{"compound": "NH2/NH-terminated amorphous Si3N4 (4.3 NH2/nm², 4.3 NH/nm²)", "system": "reaction [C2H3O2]* + Ru(dmbd)(CO)3 → [C2H3O2]Ru(dmbd)(CO)2* + CO (Ru(dmbd)(CO)3 = tricarbonyl(2,3-dimethylbutadiene)ruthenium) at a full inhibitor layer of acetic acid (bound by AcOH + NH2* → C2H3O2* + NH3; 4.3 per nm²), less one molecule per cell,, 1.16 nm² cell", "method": "r2SCAN+rVV10", "remark": "not checked against measurements; an unconfirmed saddle; its edge-sharing tetrahedra may be unusually reactive; one patch of a glass that a learned potential made; the slab has a lower form", "apparent activation energy relative to the separated reactants [eV]": 1.01, "energy barrier with respect to the adsorbed state [eV]": 1.79}